Calculated properties

Crystal  Symmetry  System  Theory  Remark  Initial-state component of the Be 1s XPS chemical shift, referenced to beryllium substituting for gallium in the -1 charge state [eV]  Final-state relaxation contribution to the Be 1s BE shift (reference: Be on the Ga sublattice at charge -1) [eV]
CuAu-I ordered In$_{0.5}$Ga$_{0.5}$As  No. 115  Be$_{\mathrm{Ga}}$–V$_{\mathrm{As}}$ complex, In and Ga in alternate (001) planes (the real alloy is mostly random), charge +2, atom: Be with 3 As at 2.21 to 2.23 Å, part of the defect  r²SCAN ΔSCF  such values missed their lab check, which had only other elements; one k-point can split like atoms by about 0.3 eV; functionals differ on Be's initial-state shifts  0.74  0.13
monoclinic gallium sesquioxide  -  Be$_{\mathrm{Ga}}$–Zr$_{\mathrm{Ga}}$ complex, charge 0, on the Ga site with 4 O at 1.84 to 1.87 Å and the Ga site with 6 O at 1.94 to 2.08 Å, atom: Be with 4 O at 1.62 to 1.74 Å, part of the defect  r²SCAN ΔSCF  such values missed their lab check, which had only other elements; functionals differ on Be's initial-state shifts  0.55  -0.04